Calculated properties

Cd substituting for Ag in NaAgC2N2 (R-3m) (1 in 4) was studied in MN15-L (remark: doubtful), where its calculated largest E_g near the Fermi energy equals 1.646 eV. Within DD-r²SCANH, SiS2 (P21/c) is found to have a calculated largest E_g near the Fermi energy of 4.865 eV and a calculated gap between the highest occupied and lowest unoccupied levels of 4.865 eV. Te_Cl in BaH2O7Cl2 (C2/c) (site fraction 1/4) was studied in r²SCAN+D4, where its calculated largest E_g near the Fermi energy equals 4.287 eV and its calculated gap between the highest occupied and lowest unoccupied levels equals 0.748 eV. Within DSH, Cd3MgSeTe3 (Amm2) is found to have a calculated largest E_g near the Fermi energy of 1.982 eV and a calculated gap between the highest occupied and lowest unoccupied levels of 1.982 eV.